{"compound": "tetragonal Pd2RhSb", "space_group": "P4/mmm", "method": "r2SCAN", "n(Pd 4d) per atom summed over filled states": 9.3, "Pd 4d-band center vs. EF (occupied states) [eV]": -3.15, "n(Rh 4d) per atom summed over filled states": 8.5, "Rh 4d-band center vs. EF (occupied states) [eV]": -2.35, "n(Sb 5s) per atom summed over filled states": 1.6, "Sb 5s-band center vs. EF (occupied states) [eV]": -10.27}
{"compound": "orthorhombic La2Pd4Sn3", "space_group": "Cmce", "method": "r2SCAN", "n(La 5d) per atom summed over filled states": 2.1, "La 5d-band center vs. EF (occupied states) [eV]": -2.56, "n(La 4f) per atom summed over filled states": 0.2, "La 4f-band center vs. EF (occupied states) [eV]": -2.13, "n(Pd 4d) per atom summed over filled states": 9.3, "Pd 4d-band center vs. EF (occupied states) [eV]": -3.37}
{"compound": "cubic Sc3NiAl2C", "space_group": "Fd-3m", "method": "r2SCAN", "n(Sc 3d) per atom summed over filled states": 1.8, "Sc 3d-band center vs. EF (occupied states) [eV]": -1.97, "n(Ni 3d) per atom summed over filled states": 8.9, "Ni 3d-band center vs. EF (occupied states) [eV]": -1.90, "n(Al 3p) per atom summed over filled states": 2.6, "Al 3p-band center vs. EF (occupied states) [eV]": -2.72}
{"compound": "tetragonal Ti2Ni2RhIrGa2", "space_group": "P-4m2", "method": "r2SCAN", "n(Ti 3d) per atom summed over filled states": 2.8, "VBM-referenced center of mass of the occupied Ti 3d partial DOS [eV]": -2.78, "n(Ni 3d) per atom summed over filled states": 8.8, "VBM-referenced center of mass of the occupied Ni 3d partial DOS [eV]": -2.60, "n(Rh 4d) per atom summed over filled states": 8.3, "VBM-referenced center of mass of the occupied Rh 4d partial DOS [eV]": -3.37}
{"compound": "cubic ErAl2 (erbium dialuminide)", "space_group": "Fd-3m", "method": "r2SCAN", "n(Er 5d) per atom summed over filled states": 2.2, "Er 5d-band center vs. EF (occupied states) [eV]": -1.91, "n(Al 3p) per atom summed over filled states": 2.2, "Al 3p-band center vs. EF (occupied states) [eV]": -3.19}
{"compound": "orthorhombic La3AgAu", "space_group": "Cmcm", "method": "r2SCAN", "n(Au 5d) per atom summed over filled states": 9.5, "Au 5d-band center vs. EF (occupied states) [eV]": -4.77}
{"compound": "monoclinic Hf4ZrIn", "space_group": "C2/m", "method": "r2SCAN", "n(Hf 5d) per atom summed over filled states": 3.0, "Hf 5d-band center vs. EF (occupied states) [eV]": -1.50, "n(Zr 4d) per atom summed over filled states": 3.1, "Zr 4d-band center vs. EF (occupied states) [eV]": -1.50, "n(In 5s) per atom summed over filled states": 1.1, "In 5s-band center vs. EF (occupied states) [eV]": -6.42}
{"compound": "orthorhombic CaMgSnO4", "space_group": "Imma", "method": "r2SCAN", "n(Sn 5s) per atom summed over filled states": 0.7, "VBM-referenced center of mass of the occupied Sn 5s partial DOS [eV]": -5.69, "n(Sn 5p) per atom summed over filled states": 0.9, "VBM-referenced center of mass of the occupied Sn 5p partial DOS [eV]": -3.27, "n(O 2p) per atom summed over filled states": 5.2, "VBM-referenced center of mass of the occupied O 2p partial DOS [eV]": -1.61}
{"compound": "monoclinic NaTl3Cu4Te2O12", "space_group": "C2/m", "method": "r2SCAN+U", "n(Tl 6s) per atom summed over filled states": 1.8, "VBM-referenced center of mass of the occupied Tl 6s partial DOS [eV]": -3.39, "n(Tl 6p) per atom summed over filled states": 0.7, "VBM-referenced center of mass of the occupied Tl 6p partial DOS [eV]": -3.14, "n(Cu 3d) per atom summed over filled states": 9.2, "VBM-referenced center of mass of the occupied Cu 3d partial DOS [eV]": -3.38}
{"compound": "YFeAl3", "space_group": "Pnma", "method": "r2SCAN", "n(Y 4d) per atom summed over filled states": 2.2, "Y 4d-band center vs. EF (occupied states) [eV]": -2.00, "n(Fe 3d) per atom summed over filled states": 7.0, "Fe 3d-band center vs. EF (occupied states) [eV]": -2.18, "n(Al 3p) per atom summed over filled states": 2.2, "Al 3p-band center vs. EF (occupied states) [eV]": -3.19}
{"compound": "trigonal LiSrTmCl6", "space_group": "P-31c", "method": "r2SCAN+rVV10", "n(Tm 5d) per atom summed over filled states": 1.7, "n(Cl 3p) per atom summed over filled states": 5.6, "VBM-referenced center of mass of the occupied Cl 3p partial DOS [eV]": -1.12}
{"compound": "tetragonal MgNi5Al4", "space_group": "P4/mmm", "method": "r2SCAN", "n(Ni 3d) per atom summed over filled states": 9.0, "Ni 3d-band center vs. EF (occupied states) [eV]": -2.26, "n(Al 3p) per atom summed over filled states": 2.5, "Al 3p-band center vs. EF (occupied states) [eV]": -4.46}
{"compound": "tetragonal Cu2Ge", "space_group": "P4/nmm", "method": "r2SCAN", "n(Cu 3d) per atom summed over filled states": 9.7, "Cu 3d-band center vs. EF (occupied states) [eV]": -3.42, "n(Ge 4s) per atom summed over filled states": 1.6, "Ge 4s-band center vs. EF (occupied states) [eV]": -8.60, "n(Ge 4p) per atom summed over filled states": 3.2, "Ge 4p-band center vs. EF (occupied states) [eV]": -3.65}
{"compound": "SrPd2Al3", "space_group": "P6/mmm", "method": "r2SCAN", "n(Pd 4d) per atom summed over filled states": 9.4, "Pd 4d-band center vs. EF (occupied states) [eV]": -3.77, "n(Al 3p) per atom summed over filled states": 2.4, "Al 3p-band center vs. EF (occupied states) [eV]": -3.08}
{"compound": "orthorhombic Ti2NbRh5", "space_group": "Pbam", "method": "r2SCAN", "n(Ti 3d) per atom summed over filled states": 2.7, "Ti 3d-band center vs. EF (occupied states) [eV]": -2.81, "n(Nb 4d) per atom summed over filled states": 4.0, "Nb 4d-band center vs. EF (occupied states) [eV]": -3.71, "n(Rh 4d) per atom summed over filled states": 8.3, "Rh 4d-band center vs. EF (occupied states) [eV]": -3.24}
{"compound": "tetragonal Sc4SnGe2", "space_group": "I-42d", "method": "r2SCAN", "n(Sc 3d) per atom summed over filled states": 1.8, "Sc 3d-band center vs. EF (occupied states) [eV]": -1.94, "n(Sn 5s) per atom summed over filled states": 1.4, "Sn 5s-band center vs. EF (occupied states) [eV]": -7.73, "n(Sn 5p) per atom summed over filled states": 3.3, "Sn 5p-band center vs. EF (occupied states) [eV]": -2.31}